{"compound": "O interstitial in the interfacial region of amorphous Al₂O₃ on the (-201) surface of β-Ga₂O₃", "system": "0.7 Å into the β-Ga2O3 from interface 1, bonded to 1 Al + 1 Ga + 1 O at charge +1, bonded to 3 Al at charge -2", "method": "TASK", "remark": "one site in one model; the defect moves or rebonds away from this site; its depth differs with its charge; the same calculation in HSE06 missed its lab check", "charge transition level (CTL) 0/-2 with the β-Ga₂O₃ VBM set to zero [eV]": 2.28}